DFT results

When Fe2 La4 Sn5 (#2) is calculated with r2SCAN, the largest spin moment within a sphere is 2.74 μB.
When MnTiTaO6 (P42nm) is calculated with r2SCAN+U, the largest spin moment within a sphere is 3.38 μB and the best other order less best altermagnet is -14 meV per magnetic atom.
We ran r2SCAN on Au1 F6 Pt1 (#2) and found that its largest spin moment within a sphere is 0.56 μB.
We ran r2SCAN+U on CrO(SO4) (Pnma) and found that its largest spin moment within a sphere is 1.81 μB and its best other order less best altermagnet is -315 meV per magnetic atom.
When Ir1 O12 Sr4 Ti3 (#83) is calculated with r2SCAN, the largest spin moment within a sphere is 0.37 μB.
We ran r2SCAN on Ti8MoBi2 (C2/m) and found that its largest spin moment within a sphere is 1.01 μB.
When Co4 Ge1 Nb9 (#140) is calculated with r2SCAN, the largest spin moment within a sphere is 1.31 μB, the mean spin splitting in the top 1 eV of filled states is 0.023 eV, the mean spin splitting in the bottom 1 eV of empty states is 0.026 eV, the largest spin polarisation of a current is 10 % and the best other order less best altermagnet is 1.5 meV per magnetic atom.
When Fe1 Rh1 Ta1 Zn1 (#216) is calculated with r2SCAN, the largest spin moment within a sphere is 2.01 μB.